According to DFT-PBEsol, orthorhombic SrAgIn (Imm2, no. 44) has a lowest optical phonon frequency at Γ (imaginary shown as negative) of 64.30 cm-1, an EPC constant λ of 0.302 and an electron MFP at 300 K of 8.292 nm.
At the DFT-r2SCAN level, Pb2SeTe (Pmm2) (+2.4% uniaxial strain along [010]) shows an average volume per atom of 33.4 Å³/atom.
According to DFT-r2SCAN, hexagonal SrIn2Ag3 (P6/mmm, no. 191) has a (ρλ)_c of 11.95 10⁻¹⁶ Ω m².
According to DFT-r2SCAN, monoclinic VSi3C4 (Cm, no. 8) has an average volume per atom of 10.7 Å³/atom.
According to DFT-HSE06, tetragonal K2Na2OSe (P4mm, no. 99) has a highest zone-center phonon frequency of the computed cell of 283.9 cm-1.
According to PET-MAD-S 1.6 (machine-learned potential), monoclinic ordered K1.5Na0.5ZnSe2 (Cm, no. 8) (remark: without LO-TO splitting) has a highest Γ-point phonon frequency of 225 cm-1.
At the HISS level, trigonal AlB2P3 (P3m1, no. 156) shows a computed E_g of 1.16 eV.
At the DFT-r2SCAN level, rhombohedral ordered In0.5Al0.5Sb (R3m, no. 160) shows an average volume per atom of 32.2 Å³/atom.
According to MACE-MPA-0 (machine-learned potential), cubic YMgAl4 (F-43m, no. 216) has a polycrystalline longitudinal elastic wave velocity v_l of 6.040 km s⁻¹, a polycrystalline transverse sound velocity of 3.184 km s⁻¹ and a Debye temperature Θ_D from the average sound velocity of 393.4 K.
According to DFT-r2SCAN, Cu2SnS3 (Imm2) has a crystallographic density D_x of 4.737 g/cm^3, an average nearest-neighbour interatomic distance of 2.318 angstrom, a cell length a of 3.877 angstrom, a b-axis lattice constant of 11.49 angstrom, a unit-cell parameter c of 5.382 angstrom and an avg. NN distance at the Sn site (4 neighbors) of 2.463 angstrom. When Cu2SnS3 (cubic, F-43m) is measured, the density is 4.69 g/cm³ (X-ray density from lattice parameters).
According to rVV10, Bi2Br4ICl (Cm) (remark: without LO-TO splitting) has a highest Γ-point phonon frequency of 194 cm-1.
According to PET-MAD-S 1.6 (machine-learned potential), tetragonal ordered WRu3Al0.5Ga1.5 (I4mm, no. 107) has a Debye temperature Θ_D from the average sound velocity of 380.1 K.